DFT results

Within DD-r2SCAN, an Os atom occupying a Ti lattice site in tetragonal SrTiO3 (space group No. 140) (net spin 3 μB at charge +1 and 2 μB at charge 0) (remark: depends on the cell's size; may include a distortion of the host itself; such values missed their lab check) is found to have a spectral width of the emission at T = 0 K (h⁺ capture, initial q = 0) of 0.54 eV. Hg on Ge's site in rutile GeO2 (space group P42/mnm) (net spin 2 μB at charge 0 and 1 μB at charge -1) was studied in HISS (remark: such values missed their lab check), where its free-to-bound emission linewidth at 0 K (electron capture in charge state 0) equals 0.64 eV and its spectral width of the emission at T = 0 K (h⁺ capture, initial q = -1) equals 0.59 eV. A vacancy–H defect pair (Vac_Si–H_i) in zinc-blende SiGe (space group No. 216) (an ordered alloy, net spin 2 μB at charge -1 and 1 μB at charge -2) was studied in r2SCAN meta-GGA (remark: the spin is unsure; such values missed their lab check), where its spectral width of the emission at T = 0 K (h⁺ capture, initial q = -2) equals 0.10 eV. Within HSE06 hybrid DFT, C on Si's site next to a vacancy of N in β-Si3N4 (space group P63/m) (on the N site with 3 Si neighbours at a mean 1.74 Å, net spin 1 μB at charge 0 and 0 μB at charge -1, in a metastable form at charge 0) (remark: such values missed their lab check) is found to have a free-to-bound emission linewidth at 0 K (electron capture in charge state 0) of 0.61 eV and a spectral width of the emission at T = 0 K (h⁺ capture, initial q = -1) of 0.73 eV. Within DD-r2SCAN, F on O's site next to a vacancy of In in bixbyite In2O3 (space group Ia-3) (on the In site with 6 O neighbours at a mean 2.19 Å, net spin 1 μB at charge +1 and 0 μB at charge 0) (remark: one charge is never the lowest (negative U); the host also self-traps holes; such values missed their lab check) is found to have a spectral width of the emission at T = 0 K (h⁺ capture, initial q = 0) of 0.51 eV. Within r2SCAN meta-GGA, a Be atom occupying a B lattice site in h-BN (space group No. 194) (net spin 1 μB at charge 0 and 0 μB at charge -1) (remark: such values missed their lab check) is found to have a free-to-bound emission linewidth at 0 K (electron capture in charge state 0) of 0.37 eV. A Pd substitutional in diamond-cubic Ge (net spin 0 μB at charge 0 and 1 μB at charge -1) was studied in DD-r2SCAN (remark: the spin is unsure; such values missed their lab check), where its free-to-bound emission linewidth at 0 K (electron capture in charge state 0) equals 0.04 eV and its spectral width of the emission at T = 0 K (h⁺ capture, initial q = -1) equals 0.06 eV. An Os atom occupying an In lattice site in cubic InP (space group No. 216) (net spin 0 μB at charge +1 and 1 μB at charge 0) was studied in HSE06 hybrid DFT (remark: such values missed their lab check), where its free-to-bound emission linewidth at 0 K (electron capture in charge state +1) equals 0.13 eV and its spectral width of the emission at T = 0 K (h⁺ capture, initial q = 0) equals 0.14 eV. Within r2SCAN meta-GGA, a Nb–H defect pair (Nb_Hf–H_i) in monoclinic HfO2 (space group No. 14) (net spin 0 μB at charge 0 and 1 μB at charge -1) (remark: the host also self-traps holes; such values missed their lab check) is found to have a spectral width of the emission at T = 0 K (h⁺ capture, initial q = -1) of 0.51 eV. A S substitutional in C (space group No. 227) (net spin 1 μB at charge +1 and 0 μB at charge 0) was studied in HISS (remark: such values missed their lab check), where its spectral width of the emission at T = 0 K (h⁺ capture, initial q = 0) equals 0.40 eV. A Se atom occupying an O lattice site in monoclinic ZrO2 (space group No. 14) (on the O site with 3 Zr neighbours at a mean 2.09 Å, net spin 1 μB at charge +1 and 0 μB at charge 0) was studied in DD-r2SCAN (remark: it has rearranged away from the named sites; one charge is never the lowest (negative U); such values missed their lab check), where its free-to-bound emission linewidth at 0 K (electron capture in charge state +1) equals 0.56 eV. A Ge–Pt defect pair (Ge_Si–Pt_Si) in diamond cubic Si (net spin 0 μB at charge +2 and 1 μB at charge +1) was studied in HISS (remark: the pair isn't bound at some charges; such values missed their lab check), where its free-to-bound emission linewidth at 0 K (electron capture in charge state +2) equals 0.12 eV. Within HISS, a Ti atom occupying an Y lattice site in bixbyite Y2O3 (on the Y site with 6 O neighbours at a mean 2.28 Å, net spin 0 μB at charge +1 and 1 μB at charge 0) (remark: the host also self-traps holes; such values missed their lab check) is found to have a spectral width of the emission at T = 0 K (h⁺ capture, initial q = 0) of 0.67 eV. A Rh atom occupying a Hf lattice site in HfZrO4 (space group No. 7) (net spin 1 μB at charge -4 and 0 μB at charge -5, in a metastable form at charge -4) was studied in DD-r2SCAN (remark: it has rearranged away from the named sites; one charge is never the lowest (negative U); the host also self-traps holes; such values missed their lab check), where its spectral width of the emission at T = 0 K (h⁺ capture, initial q = -5) equals 0.49 eV. A Cr atom occupying a Si lattice site in sinoite (Si2N2O) (net spin 1 μB at charge +1 and 2 μB at charge 0) was studied in HISS (remark: such values missed their lab check), where its free-to-bound emission linewidth at 0 K (electron capture in charge state +1) equals 0.66 eV. Within HISS, a C–F defect pair (C_Si–F_C) in 4H-SiC (on the hexagonal site of Si and the quasi-cubic site of C, and after taking an electron on the hexagonal site of C and the hexagonal site of Si, net spin 1 μB at charge -2 and 0 μB at charge -3, in a metastable form at charge -3) (remark: one charge is never the lowest (negative U); such values missed their lab check) is found to have a spectral width of the emission at T = 0 K (h⁺ capture, initial q = -3) of 0.39 eV. A B–H defect pair (B_Al–H_i) in wurtzite AlN (space group No. 186) (net spin 0 μB at charge +1 and 1 μB at charge 0) was studied in r2SCAN meta-GGA (remark: one charge is never the lowest (negative U); such values missed their lab check), where its spectral width of the emission at T = 0 K (h⁺ capture, initial q = 0) equals 0.79 eV. Within HISS, N on As's site next to a vacancy of As in zinc-blende GaAs (space group F-43m) (net spin 0 μB at charge +3 and 1 μB at charge +2) (remark: one charge is never the lowest (negative U); such values missed their lab check) is found to have a free-to-bound emission linewidth at 0 K (electron capture in charge state +3) of 0.12 eV. N on O's site in hexagonal La2O3 (space group P-3m1) (net spin 1 μB at charge 0 and 0 μB at charge -1) was studied in HISS (remark: the host also self-traps holes; such values missed their lab check), where its spectral width of the emission at T = 0 K (h⁺ capture, initial q = -1) equals 0.44 eV. Within DD-r2SCAN, a Re atom occupying a Mg lattice site in B1 MgO (net spin 1 μB at charge +4 and 2 μB at charge +3) (remark: an unsure charge correction; such values missed their lab check) is found to have a free-to-bound emission linewidth at 0 K (electron capture in charge state +4) of 0.75 eV. Within DD-r2SCAN, a Co atom occupying a Ga lattice site in monoclinic Ga2O3 (on the Ga site with 6 O neighbours at a mean 2.00 Å, net spin 2 μB at charge 0 and 3 μB at charge -1, in a metastable form at charge 0) (remark: a lower electronic state was found; the host also self-traps holes; such values missed their lab check) is found to have a spectral width of the emission at T = 0 K (h⁺ capture, initial q = -1) of 0.56 eV. Within DD-r2SCAN, an Al–Sn defect pair (Al_Si–Sn_Si) in α-quartz SiO2 (space group No. 154) (net spin 0 μB at charge -1 and 1 μB at charge -2) (remark: the same atoms are lower as another defect; the pair isn't bound at some charges; such values missed their lab check) is found to have a spectral width of the emission at T = 0 K (h⁺ capture, initial q = -2) of 0.67 eV. Within HSE06 hybrid DFT, a Ge–vacancy defect pair (Ge_Ga–Vac_Ga) in wurtzite GaN (space group No. 186) (net spin 3 μB at charge +1 and 2 μB at charge 0) (remark: the spin is unsure; such values missed their lab check) is found to have a free-to-bound emission linewidth at 0 K (electron capture in charge state +1) of 0.31 eV. Fe in an interstitial position in sapphire (Al2O3) (net spin 1 μB at charge +3 and 0 μB at charge +2) was studied in r2SCAN meta-GGA (remark: the spin is unsure; a lower electronic state was found; such values missed their lab check), where its free-to-bound emission linewidth at 0 K (electron capture in charge state +3) equals 0.73 eV.